First-principles data

Crystal & System & Method & Remark & Shortest F_ads–Zr_surf bond distance [angstrom] & Shortest B_ads–O_surf bond distance [angstrom] & Smallest H-acceptor separation among surface-donated O-H···F hydrogen bonds [angstrom] & Largest-magnitude change in B-F bond length on adsorption (signed) [angstrom] \\
\hline
BF₃ adsorbed on hydroxylated monoclinic ZrO₂(1̄11) with 4.5 × 10¹⁴ bridging OH per cm² & adsorbed without dissociation, 0.75/nm² & r2SCAN+rVV10 & a bond of the surface opens & 2.37 & 1.43 & 2.13 & 0.142 \\